First-principles data

According to optB88-vdW//rev-vdW-DF2, the reaction HCHO* → HCO* + H* on Ru(0001) precovered with 0.6 cymene per nm² (1.59 nm² cell, cymene: p-cymene) (remark: the same calculation in rev-vdW-DF2 missed its lab check on clean surfaces' barriers; an adsorbed state may be short-lived) has a reverse reaction barrier with respect to separately adsorbed products of 0.41 eV.